[MPB, on r2SCAN with the gap of HSE06] Lu2O3 (space group Ia-3): shortest anomalous-dispersion wavelength λ_min of a waveguide = 552 nm
[phonons alone in PBEsol, with the spins held in order, at 300 K] Mn3FeBi4 (space group P-3m1) (remark: relaxed again to a volume 11% smaller than its try's): phonon-limited electrical resistivity at 300 K = 23.05 μΩ·cm, electron mean free path due to electron-phonon scattering at 300 K = 8.0 nm
[GGA-PBEsol] orthorhombic PbCeTeO6 (space group No. 33): density = 7.03 g/cm^3, energy relative to the most stable decomposition products = 49 meV atom⁻¹
[r²SCAN] orthorhombic AgIn2AsS2 (space group No. 36): shear modulus = 19 GPa, Young's modulus E = 51 GPa
[r²SCAN] hexagonal Re3Ni (space group No. 194): formation energy per atom = -0.12 eV atom⁻¹
[r²SCAN] B-phase vanadium dioxide(001) surface: electron work function = 5.08 eV [experiment: VO2 (P21/c): work function 4.81 eV]
[r2SCAN, quasi-harmonic to first order] cubic Y2O3 (space group Ia-3): direction-averaged linear expansion coefficient αL(300 K) computed with the r2SCAN functional = 6.5 ppm/°C, r²SCAN mean coefficient of linear thermal expansion (CLTE) between 300 and 1000 K = 7.7 ppm/°C, r2SCAN-calculated mean Grüneisen constant at 300 K = 1.27, thermal pressure coefficient αK_T at 300 K calculated with r²SCAN = 2.85 MPa/K [experiment: linear thermal expansion coefficient 7.4 10⁻⁶/K (ceramic), Grüneisen parameter 1.164 (cubic, polycrystal, 298 K, resonance)]
[r²SCAN] tetragonal FeIn (space group No. 123): compression modulus = 103 GPa